Simulation summary

Formula & Symmetry & Functional & Result \\
\hline
NiCu$_7$ & Fm$\bar{3}$m & DFT (r2SCAN) & E$_{form}$ 0.01 eV atom⁻¹ \\
huntite (CaMg$_3$(CO$_3$)$_4$) & - & DFT (r2SCAN) & total magnetic moment per atom 0.00 μ_B/atom \\